We ran PBEsol on ZrO₂ with the monoclinic P21/c structure and 6.25% cationic substitution by Ti (0 GPa, Zr₃₀Ti₂O₆₄ quasirandom supercell, single configuration) (remark: not checked against measurements) and found that its short lattice constant of the pseudocubic cell is 5.108 angstrom, its pseudocubic lattice parameter bpc, with apc ≤ bpc ≤ cpc is 5.190 angstrom and its maximum pseudocubic lattice parameter is 5.286 angstrom. When an N atom (in C7H20HfN3; bonded to H, C and Hf; accepting an H bond from O) of the adsorbed product of the step O-Hf(NEtMe)3* + MeNH2 → O-Hf(NHMe)(NEtMe)2* + HNEtMe (earlier: Hf(NEtMe)4 binds at O-H and loses NEtMe as HNEtMe) on α-cristobalite SiO₂(101) surface with 4.9 single silanol groups per nm² (areal coverage of 0.61 per square nanometer) is calculated with HSE06 ΔSCF on r²SCAN+rVV10 geometries (remark: its lab check passed, but had no case like this; the product may have lower forms), the N 1s XPS binding energy referred to the vacuum level of the surface before adsorption and calibrated to a single measured peak is 403.35 eV. When N on O's site in amorphous InGaZnO4 of low density (5.24 g/cm³) (at an O site originally bonded to Ga at 1.83 Å, Zn at 1.98 Å, In at 2.05 Å) is calculated with r²SCAN (remark: a learned potential made the glass; not checked against measurements, and a related check on crystals missed; a single hole may be bound too weakly; one site in one model; the holes would rather be in the valence band), the effective U of the defect is 1.09 eV. We ran r²SCAN+rVV10 on the etch step (*Si)3SiF + H2O(g) → (*Si)3Si(OH) + HF(g) (H2O replacing F) on F/Si(111) at a coverage of one F on every top-layer Si atom (1.15 nm² supercell) (remark: this method missed its lab check on barriers) and found that its activation energy Ea with respect to the adsorbed reactant state is 0.92 eV, its transition-state energy minus the sum of the isolated reactant energies is 0.63 eV, its reverse barrier height measured from the adsorbed product state is 0.66 eV and its overall reaction barrier, taken as the greatest climb from any state to a later one on the energy profile including desorption is 0.92 eV. We ran rev-vdW-DF2 on the reaction Ru(dmpd)* + O* → Ru(CH3C(CH)CHC(CH2)CH3)* + OH* on Ru(10-15) (dmpd: 2,4-dimethylpentadienyl) (remark: this method puts whole depositions too far uphill) and found that its ΔE_rxn (species adsorbed separately) is -0.08 eV. We ran ωB97M-V//PBE0-D3(BJ) on the gas-phase reaction [GaCl2(SMe)]2 → 2 GaCl2(SMe) (remark: not checked against measurements) and found that its Δ_dissH(298 K) is 154.8 kJ mol⁻¹, its Gibbs free energy of reaction at 298 K and 1 bar is 93 kJ mol⁻¹, its Gibbs free energy of reaction at 500 K and 1 bar is 51 kJ mol⁻¹ and its Gibbs free energy of reaction at 700 K and 1 bar is 10 kJ mol⁻¹. We ran PBEsol ΔSCF on r²SCAN+rVV10 geometries on a Si atom (bonded to N and 3 C; one of 2 alike) of intact adsorbed SiMe3(NHSiMe3) on (111) surface of iridium with 25% of its fcc hollows occupied by oxygen in a 2×2 superstructure (areal coverage of 0.98 per square nanometer) (remark: its lab check passed, but had no case like this) and found that its BE(Si 2p3/2) relative to the Fermi edge with single-line experimental calibration is 99.73 eV. We ran ωB97M-V//PBE0-D3(BJ) on the gas-phase reaction Se(OMe)2 → Se(OMe) + OMe (remark: not checked against measurements) and found that its DH_298 (bond dissociation enthalpy) is 233.7 kJ mol⁻¹, its Gibbs free energy of reaction at 298 K and 1 bar is 183 kJ mol⁻¹, its Gibbs free energy of reaction at 500 K and 1 bar is 147 kJ mol⁻¹ and its Gibbs free energy of reaction at 700 K and 1 bar is 113 kJ mol⁻¹. When Pt1 Si1 Y1 (#62) (r2SCAN-optimized geometry with lattice parameters b < a < c) is calculated with LAK + Boltzmann transport with a constant mean free path (remark: the same calculation in r2SCAN missed its lab check; a component's sign depends on the scattering that is assumed; so anisotropic that a polycrystal's value can lie far from the mean), the ordinary Hall effect (OHE) coefficient in a weak a-axis magnetic field at 295 K (negative for electrons) is 4.82 ×10⁻¹⁰ m³/C, the ordinary Hall coefficient R0 at 295 K in a weak field parallel to b (negative for electron-like carriers) is -1.73 ×10⁻¹⁰ m³/C, the low-field ordinary Hall coefficient RH at 295 K for B ∥ c is 3.16 ×10⁻¹⁰ m³/C and the orientationally averaged weak-field ordinary Hall coefficient at 295 K is 2.08 ×10⁻¹⁰ m³/C. We ran one-shot HSE06 on r²SCAN+rVV10 orbitals and geometries on free-standing Al₂O₃(100) (θ parent phase, C2/m, thickness of 6 cation layers) (indexing cell 11.8 × 2.9 × 5.6 Å, biaxial strain: -2%, adsorbates: none) (remark: not checked against measurements; the k-mesh can miss a band edge) and found that its depth of the bulk conduction band minimum below the mean vacuum level of the two faces is 1.18 eV. When a short-circuited SrRuO₃/BaTiO₃/SrRuO₃ (001) capacitor with a tetragonal P4mm film and SrO-terminated electrodes (17 cation planes thick, ending in TiO2, cubic perovskite SrRuO3 strained to fit the film, abrupt single-domain model, with Hf in place of all the outermost cations at its top interface, polarized away from the top interface, planes counted from the interface that the polarization points away from) is calculated with r²SCAN+rVV10 (remark: not checked against measurements), the DOS(EF) of cation plane 13 is 0.00030 per eV per cation, the DOS(EF) of cation plane 14 is 3.1e-05 per eV per cation, the DOS(EF) of cation plane 15 is 0.0045 per eV per cation, the DOS(EF) of cation plane 16 is 0.0012 per eV per cation and the DOS(EF) of cation plane 17 is 0.070 per eV per cation. We ran DLPNO-CCSD(T)/CBS//B3LYP-D4 plus ωB97M-V/SMD solvation on the aqueous etch step in which F⁻ breaks the Si-O bond of Si(OH)₂F-OH (3 additional explicit H₂O, etchant at 1 mol L⁻¹, associative reaction path) (remark: this method missed its lab check) and found that its activation free energy at 25 °C (largest rise from the reactants or any earlier minimum) is 79.4 kJ mol⁻¹ and its common logarithm of the transition-state theory (TST) rate per bond per second in 1 molar etchant at 25 °C is -1.1.